Computed values

| Compound | Symmetry | System | Functional | Result | measured |
|---|---|---|---|---|---|
| CsCl-type ruthenium monosilicide | Pm$\bar{3}$m, #221 | - | PBEsol | lattice constant a 2.910 Å; ρ 8.701 g/cc; average nearest-neighbor distance 2.520 Å | a = 2.9 Å (α, CsCl type), density 8.5 g/cm³ (β, B2) |
| SnSe | - | sheet, on the lattice of GeSe | HSE03 | ionization potential (IP) 4.30 eV | - |